CsTlHgS$_2$ (space group P2/c) was studied in r²SCAN + SOC, where its spin-splitting energy ΔE (VB) equals 0.00 meV, its linear-in-k valence-band spin-splitting parameter equals 0.00 eV Å, its spin splitting Δ$_{CB}$ equals 0.00 meV and its conduction band spin splitting parameter α$_c$ equals 0.00 eV Å. Within r²SCAN + SOC, SiO$_2$ (silicon dioxide) (space group Ima2) is found to have a spin-splitting energy ΔE (VB) of 1 meV and a spin splitting Δ$_{CB}$ of 0.00 meV. Ag3BeF5 (space group I4/mcm) was studied in r²SCAN + SOC, where its spin-splitting energy ΔE (VB) equals 0.00 meV, its linear-in-k valence-band spin-splitting parameter equals 0.00 eV Å, its spin splitting Δ$_{CB}$ equals 0.00 meV and its conduction band spin splitting parameter α$_c$ equals 0.00 eV Å. Sr2GeTe4 (space group P21/m) was studied in r²SCAN + SOC, where its spin-splitting energy ΔE (VB) equals 0.00 meV, its linear-in-k valence-band spin-splitting parameter equals 0.00 eV Å, its spin splitting Δ$_{CB}$ equals 0.00 meV and its conduction band spin splitting parameter α$_c$ equals 0.00 eV Å.